First-principles data

compound, symmetry, method, remark, energy of mixing from Co2NiAl3 and Co2NiIn3 in the P4/mmm structure [meV/atom]
Co₄Ni₂Al₃In₃ intermetallic, I4/mmm, HISS, doubtful, 29.73